crystal	case	theory	remark	calculated mean energy of the lowest majority-spin V d level in the gap (above the valence band edge) [eV]	calculated bottom of the lowest majority-spin V d level in the gap (above the valence band edge) [eV]	calculated top of the lowest majority-spin V d level in the gap (above the valence band edge) [eV]	filling of the lowest majority-spin V d level in the gap [%]	share on V of the lowest majority-spin V d level in the gap [%]
3C-SiC (F-43m) with V on 1.56% of the Si sites (7.6×10²⁰ cm⁻³)	periodic array of neutral dopants, at the undoped r2SCAN lattice, site symmetry -42m, no spin-orbit coupling	LAK on r2SCAN geometries	not checked against measurements; another form is close in energy, and other methods may prefer it	1.20	1.14	1.25	100	82